K4OBr2 (I4/mmm) by r2SCAN+rVV10 => Pugh's ratio B/G 2.03, longitudinal wave velocity 3.57 km s⁻¹, transverse elastic wave velocity v_t 1.95 km s⁻¹, average elastic wave velocity v_m 2.17 km s⁻¹, θ_Debye 207 K, glass limit of κ_lat 0.43 W/m-K
Zr3Zn2Al (P4/mmm) by r²SCAN (remark: metallic, and in good metals electrons carry most of the heat) => Pugh's ratio B/G 2.86, longitudinal wave velocity 4.98 km s⁻¹, transverse elastic wave velocity v_t 2.43 km s⁻¹, average elastic wave velocity v_m 2.73 km s⁻¹, θ_Debye 307 K, glass limit of κ_lat 0.78 W/m-K
Pd8BiSb2 (P-1) by r²SCAN (remark: metallic, and in good metals electrons carry most of the heat) => Pugh's ratio B/G 4.47, longitudinal wave velocity 4.04 km s⁻¹, transverse elastic wave velocity v_t 1.68 km s⁻¹, average elastic wave velocity v_m 1.90 km s⁻¹, θ_Debye 218 K, glass limit of κ_lat 0.61 W/m-K
SrAuIn4 (Cmcm) by r²SCAN (remark: metallic, and in good metals electrons carry most of the heat) => Pugh's ratio B/G 2.20, longitudinal wave velocity 3.23 km s⁻¹, transverse elastic wave velocity v_t 1.72 km s⁻¹, average elastic wave velocity v_m 1.92 km s⁻¹, θ_Debye 194 K, glass limit of κ_lat 0.43 W/m-K
Zr6Ga2B (P-62m) by r²SCAN (remark: metallic, and in good metals electrons carry most of the heat) => Pugh's ratio B/G 1.96, longitudinal wave velocity 5.36 km s⁻¹, transverse elastic wave velocity v_t 2.96 km s⁻¹, average elastic wave velocity v_m 3.29 km s⁻¹, θ_Debye 365 K, glass limit of κ_lat 0.87 W/m-K
YMoB3 (P21/m) by r²SCAN (remark: metallic, and in good metals electrons carry most of the heat) => Pugh's ratio B/G 1.26, longitudinal wave velocity 8.19 km s⁻¹, transverse elastic wave velocity v_t 5.09 km s⁻¹, average elastic wave velocity v_m 5.61 km s⁻¹, θ_Debye 739 K, glass limit of κ_lat 2.0 W/m-K
Ni3AuO (Pm-3m) by r²SCAN (remark: metallic, and in good metals electrons carry most of the heat) => Pugh's ratio B/G 2.55, longitudinal wave velocity 4.48 km s⁻¹, transverse elastic wave velocity v_t 2.27 km s⁻¹, average elastic wave velocity v_m 2.55 km s⁻¹, θ_Debye 335 K, glass limit of κ_lat 0.98 W/m-K
ScFePt6 (P4/mmm) by r²SCAN (remark: metallic, and in good metals electrons carry most of the heat) => Pugh's ratio B/G 2.38, longitudinal wave velocity 4.57 km s⁻¹, transverse elastic wave velocity v_t 2.37 km s⁻¹, average elastic wave velocity v_m 2.66 km s⁻¹, θ_Debye 319 K, glass limit of κ_lat 0.84 W/m-K